formula & symmetry & method & minimum optical phonon frequency ω$_{min}$ at the Γ point (imaginary modes negative) [cm-1] \\
\hline
ZnHg$_3$S$_2$Te$_2$ & R3m & vdW-DF2 & 16.02 \\